First-principles data

Calculations on LaRe6Ge2 (P4/mmm) with DFT (r2SCAN) yield a volume of 17.0 Å³/atom.